Calculated properties

Within DD-PBE0 on HSE06 geometries, Sn substituting for Si in α-quartz silicon dioxide (charge -1, spin 1/2, about C1 symmetry, nucleus: O with 1 Si at 1.59 Å and 1 Sn at 2.03 Å, 2.03 Å from the atom with the most spin) (remark: a lower, rearranged state exists) is found to have an isotropic hyperfine parameter a for ¹⁷O of -130 MHz, an axial component of the ¹⁷O hyperfine tensor, (A∥ − A_iso)/2 of -28.8 MHz, an oxygen-17 quadrupole coupling constant (QCC) of 3.62 MHz and a spin-up minus spin-down electron count in the atom's Voronoi cell of 0.176 electrons.